Simulation summary

PbClBr (Pnma) was studied in DFT-HSE06, where its lattice constant a equals 7.896 Å, its lattice constant b equals 4.619 Å, its lattice constant c equals 9.505 Å, its density equals 6.181 g/cm³, its mean distance to the nearest neighbour equals 2.910 Å and its shortest distance between two atoms equals 2.890 Å.

trigonal Zn5HgMg2S8 (P3m1) was studied in DFT-r2SCAN, where its lattice constant a equals 3.891 Å and its lattice constant c equals 25.71 Å.

monoclinic In4Se3S (Pm) was studied in r²SCAN+D3(BJ), where its lattice constant a equals 6.900 Å, its lattice constant b equals 3.986 Å and its lattice constant c equals 8.683 Å.

Within DFT-r2SCAN, tetragonal Ir2LaB2N (I4/mmm) is found to have a lattice constant a of 3.894 Å and a lattice constant c of 10.12 Å.